First-principles data

Formula  Symmetry  System  Method  Remark  Result
isolated Ca atom on defective free-standing ML 1H-MoSe2 (one V_Se, upper Se sublayer)  -  -  r2SCAN+rVV10  this method missed its lab check  binding energy at the most stable site, relative to the free atom (positive = bound) 4.05 eV; ΔETS for atom permeation, referenced to the gas-phase atom 1.61 eV; adsorption energy at the most stable site relative to bulk Ca, negative if more stable than the bulk -1.82 eV; energy relative to bulk Ca at the transition state for passing through 3.84 eV
lone Al atom on a free-standing graphene membrane with a 21.8° tilt grain boundary consisting of pentagons and heptagons  -  -  RPBE on r2SCAN+rVV10 geometries  the same calculation in r2SCAN+rVV10 missed its lab check  binding energy at the most stable site, relative to the free atom (positive = bound) 1.39 eV; ΔETS for atom permeation, referenced to the gas-phase atom 3.76 eV; energy at the most stable site relative to an adatom on the pristine sheet -0.74 eV; transition-state energy for passing through the sheet, relative to an adatom on the pristine sheet 4.41 eV
one V atom on free-standing monolayer h-BN with a 21.8° tilt boundary of pentagons and heptagons, with B-B bonds  -  -  RPBE on r2SCAN+rVV10 geometries  the same calculation in r2SCAN+rVV10 missed its lab check  binding energy at the most stable site, relative to the free atom (positive = bound) 0.87 eV; ΔETS for atom permeation, referenced to the gas-phase atom 0.83 eV; energy at the most stable site relative to an adatom on the pristine sheet -0.59 eV; transition-state energy for passing through the sheet, relative to an adatom on the pristine sheet 1.11 eV
Cu  Fm-3m  Ta_Cu + O_i defect complex, 108-site supercell, pair separation 1.91 Å, 4 common host neighbors, O coordinated by 5 Cu  PBEsol on rescaled r2SCAN geometries  not checked against measurements  Eb (positive if bound) 0.993 eV